Task: estimate the RPBE//r²SCAN+rVV10 result for the reaction SiH3CH3(g) → SiH2CH3* + H* (dissociative adsorption) at two neighbouring rebonded atoms at a step's foot (bare Si and bare Si) on otherwise hydrogen-terminated Si(001) 2x1 surface with rebonded SB-type steps (lateral cell area of 4.73 nm²) (remark: r2SCAN+rVV10 missed its lab check on barriers; the saddle may be that of another motion).
Answer: activation barrier from the adsorbed state 0.01 eV, E_TS relative to separated reactants 0.12 eV, reverse reaction barrier 2.14 eV and overall activation energy, largest rise from any state to a later one 0.12 eV

Q: What does r²SCAN+rVV10 give for the reaction aniline → NHPh* + H* (by N-H scission) on Ru(0001), with a full layer of H in fcc hollows (1.01 nm² cell) (remark: this method missed its lab check on barriers)?
A: The E_a from the adsorbed state is 2.02 eV and the E_TS relative to the separated reactants is 1.21 eV.